GGA-PBEsol gives cubic indium tin fluoride In2SnF6 (Fm-3m) a cell volume per atom of 17.5 Å³ per atom.